{"formula": "tetragonal Lu2TaNbO8", "sg": "I-4", "xc": "DFT (PBEsol)", "reciprocal of the direction-averaged inverse hole effective mass [m0]": 1.901, "maximum phonon frequency at Γ (simulation cell) [1/cm]": 797.2}
{"formula": "NbPt", "sg": "Amm2", "xc": "SCAN+rVV10", "electronic DOS in a window of about ±0.2 eV centered on the Fermi energy [states/eV per atom]": 0.819}